First-principles data

We ran r2SCAN on La6C2NF3 (space group C2/m, monoclinic) and found that its volume-specific absorption cross-section σ_abs/V of a small sphere in H₂O (400–700 nm) is 19 μm²/μm³ and its volume-specific absorption cross-section σ_abs/V of a small sphere in H₂O (700–1350 nm) is 21 μm²/μm³.

When AgInI4 (space group I-4, tetragonal) is calculated with r2SCAN+rVV10, the electron mass m* in the basal (ab) plane is 0.43 m₀ and the electron m* (∥ c) is 0.72 m₀.

When LuRhF7 (space group P2_1, monoclinic) is calculated with r2SCAN, the ⟨μ_spin(Rh)⟩ including induced moments is 1 μB.

We ran r2SCAN on Ba2OsN4 (space group P2_1/m, monoclinic) and found that its average QTAIM charge of Ba is 1.52 e, its average QTAIM charge of Os is 1.94 e and its average QTAIM charge of N is -1.25 e.